Simulation summary

DFT-HSE06 gives SrMg2Bi2 (space group I4/mmm) (+2% biaxial strain in the (001) plane) a lattice constant a of 4.653 Å, a lattice constant c of 14.76 Å, a density of 5.759 g/cm³, a mean distance to the nearest neighbour of 3.130 Å, a shortest distance from Sr to its first shell of neighbours of 3.773 Å and a longest distance from Sr to its first shell of neighbours of 3.773 Å.

DFT-PBEsol predicts that intermetallic CaAuZn₂Sn (space group I4mm, #107) has a volume of 20.9 Å³/atom.

DFT-HSE06 gives BaSiF6 (space group Fm-3m) (+4.5% biaxial strain in the (001) plane, other dimensions held) a calculated smallest direct gap of 8.580 eV.

PET-OMAD-S (machine-learned potential) predicts that intermetallic InSnBi (space group F4̄3m, #216) has a volume of 31.3 Å³/atom.

DFT-r2SCAN predicts that intermetallic V₄AuGa (space group Cmmm, #65) has a density of states within about 0.2 eV of the Fermi level of 1.096 states/eV per atom, a Drude plasma energy (mean over directions) of 3.474 eV and a resistivity times mean free path, ρλ (mean over directions) of 10.83 10⁻¹⁶ Ω m².

r2SCAN+D3(BJ)-ATM predicts that Ca2ScTaO6 (space group P4/mmm) has a calculated smallest direct gap of 3.390 eV.

DFT-PBEsol predicts that Ta2Si (space group I4/mcm) (-1.2% uniaxial strain along [100]) has a density of states within about 0.2 eV of the Fermi level of 0.554 states/eV per atom, an energy relative to the unstrained cell of 1.753 meV/atom and a uniaxial stress, positive in tension of -2.892 GPa.

DFT-r2SCAN predicts that LiCuInAlTe₄ (space group I4̄, #82) ([110] axis strained uniaxially by +3%) (remark: without LO-TO splitting) has a highest zone-center phonon frequency of 341 cm-1.

r2SCAN-L gives the indium aluminum nitride InAl₂N₃ (space group P3m1, #156) ([0001] axis strained uniaxially by +2%) a volume of 12.2 Å³/atom.

DFT-HSE06 gives intermetallic Ba₃Bi₂ (space group P3̄m1, #164) a lowest optical phonon at the zone centre (negative if imaginary) of 49.32 cm⁻¹.

rVV10 predicts that H₃OI (space group R3m, #160) (remark: doubtful: it relaxed to a cell whose proportions differ from the given one's by over 8%; without LO-TO splitting) has a highest zone-center phonon frequency of 2807 cm-1.

MACE-MPA-0 (machine-learned potential) gives TaNiGa (space group P-6m2) a volume of 14.3 Å³/atom.